DFT results

According to rev-vdW-DF2, CH<sub>3</sub>F* → CH<sub>3</sub>* + F* on Mo(111) (remark: not checked against measurements) has a reaction energy (each species adsorbed separately) of -2.17 eV.
At the RPBE//rev-vdW-DF2 level, SiHCl<sub>2</sub>* → SiHCl* + Cl* on W(110) (remark: not checked against measurements) shows a reaction energy (each species adsorbed separately) of -0.93 eV.
At the optB88-vdW//rev-vdW-DF2 level, ring ligand loss from adsorbed Mo(cyclo[CCHCHCHCHCH])(C<sub>6</sub>H<sub>6</sub>) to give Mo(C<sub>6</sub>H<sub>6</sub>)* and cyclo[CCHCHCHCHCH]* on the Si termination of Mo<sub>3</sub>Si(110) (remark: this method puts whole depositions too far uphill) shows a reaction energy (each species adsorbed separately) of -0.45 eV.
According to RPBE//rev-vdW-DF2, SiClF(ads) → SiCl(ads) + F(ads) on Si-terminated IrSi(011) (axes b < a < c) (remark: not checked against measurements) has a reaction energy (each species adsorbed separately) of -0.12 eV.
According to optB88-vdW//rev-vdW-DF2, the reaction Ru(Me-amd)(CO)2* → Ru(CO)2* + Me-amd* on Al-terminated RuAl(100) (Me-amd: N,N'-dimethylacetamidinate) (remark: this method puts whole depositions too far uphill) has a reaction energy (each species adsorbed separately) of -0.80 eV.
According to ωB97M-V//r2SCAN+rVV10, the reaction Mo(CO)6 → Mo(CO)5* + CO at a full inhibitor layer of butylphosphonic acid (bound by BuPO3H2 + OH* → PC4H10O3* + H2O; 3.4 per nm²) on non-crystalline SiO<sub>2</sub> with 4.1 surface OH groups per square nanometer (surface cell area 1.45 nm²) (remark: not checked against measurements; one patch of a glass that a learned potential made; the slab has a lower form) has a reaction energy (from the separated reactants to the adsorbed products) of 1.33 eV and a reaction energy (from the separated reactants to the separated products) of 1.59 eV.
According to optB88-vdW//rev-vdW-DF2, the reaction cyclo[CH(SiCl3)CHCHCHCH]* → (Cp)* + SiCl3* on Si-terminated hexagonal MoSi2(10-11) (remark: not checked against measurements) has a reaction energy (each species adsorbed separately) of 0.28 eV.
According to r2SCAN+rVV10, the reaction [C2H5O]* + MoCl5 → Cl* + [C2H5O]MoCl4 at a full inhibitor layer of ethanol (bound by EtOH + OH* → C2H5O* + H2O; 5.4 per nm²) on amorphous Al2O3 with 7.2 OH per nm² (1.11 nm² cell) (remark: not checked against measurements; one patch of a glass that a learned potential made; the slab has a lower form) has a reaction energy (from the separated reactants to the separated products) of -0.47 eV.